Formula; System; Method; Remark; Result
van der Waals stack of 4 WSe2 monolayers arranged as AbA/BcB/CbC/BaB; sites labeled bottom to top, uppercase for anions and lowercase for cations; r2SCAN+rVV10; -; fixed lattice constant (a = a_monolayer) 3.303 Å
4-layer MoS2 with AbA CaC AbA BaB stacking; sites labeled bottom to top, uppercase for anions and lowercase for cations; r2SCAN+rVV10; -; fixed lattice constant (a = a_monolayer) 3.171 Å
a 4-layer stack of WS2 in AbA BcB CaC AbA stacking; sites lettered from the bottom, anions in capitals; rev-vdW-DF2; not checked against measurements; "fixed lattice constant (a = a_monolayer) 3.170 Å; binding energy per interface between layers 22.50 meV Å⁻²; dipole potential step (upper vacuum relative to lower vacuum) -183.2 mV; 2D electric polarization along the upward surface normal -1.622 pC/m"
stack of α-In2Se3 (fourfold side down), α-In2Se3 (fourfold side down) and α-In2Se3 (fourfold side up) (bottom to top) in AbBcA BcCaB CbAaC stacking; sites labeled bottom to top, uppercase for anions and lowercase for cations; DFT (LDA); not checked against measurements; fixed lattice constant (a = a_monolayer) 3.982 Å
3-layer stack of BN in Ab Ba Ab stacking; sites labeled bottom to top, uppercase for anions and lowercase for cations; r2SCAN+rVV10; -; fixed lattice constant (a = a_monolayer) 2.498 Å
4-layer stack of H-MoTe2 in AbA BcB AbA BaB stacking; sites labeled bottom to top, uppercase for anions and lowercase for cations; r2SCAN+rVV10; -; fixed lattice constant (a = a_monolayer) 3.536 Å
single-layer In2S3 with an α-In2Se3-type structure; relaxed from a polar start, fourfold metal below and sixfold above; DFT-PBEsol; "not checked against measurements; another form is lower than the polar one"; "cell parameter a 3.861 Å; vertical centre-to-centre distance between the highest and lowest atoms 6.35 Å; height of the middle anion above the metals' mean 0.391 Å; 2D electric polarization along the upward surface normal -13.28 pC/m; electrostatic potential difference (top vacuum minus bottom vacuum) -1.500 V"
MoSe2/WSe2/MoSe2 trilayer with AbA CaC AbA stacking; stacking order: bottom → top, anions: uppercase, in-plane lattices: strained to match; DFT (LDA); not checked against measurements; "cell parameter a 3.247 Å; dipole potential step (upper vacuum relative to lower vacuum) 0.0 mV; 2D electric polarization along the upward surface normal 0.000 pC/m"
antiparallel bilayer of ZrSe2 on GaSe sliding from AbbA BaC to AbbA CbA stacking; stacking order: bottom → top, anions: uppercase, in-plane lattices: strained to match; r2SCAN+rVV10; not checked against measurements; "cell parameter a 3.769 Å; ε_biax(GaSe layer) 0.49 %; ε_biax(ZrSe2 layer) -0.59 %; change in the electrostatic potential offset (upper vacuum plateau minus lower) -50.6 mV; switchable 2D polarization (half the absolute change in out-of-plane dipole moment per unit area) 0.224 pC/m; interlayer binding energy (in AbbA CbA stacking) 16.58 meV/Å²"
an antiparallel bilayer of SnS2 sliding from AbC AcB to AbC BaC stacking; at -2% biaxial strain, sites lettered from the bottom, anions in capitals; rev-vdW-DF2; not checked against measurements; "fixed lattice constant (a = (1 + ε)a_monolayer at the applied strain ε) 3.603 Å; change in the electrostatic potential offset (upper vacuum plateau minus lower) -23.4 mV; switchable 2D polarization (half the absolute change in out-of-plane dipole moment per unit area) 0.104 pC/m; single-layer 2D elastic constant C11 84.2 N/m; single-layer 2D elastic constant C12 21.7 N/m"